{"formula": "orthorhombic MgSiN₂", "sg": "Pna2₁, orthorhombic", "case": "+1% biaxial strain in the (010) plane", "xc": "DFT-LDA", "volume per atom [Å³/atom]": 11}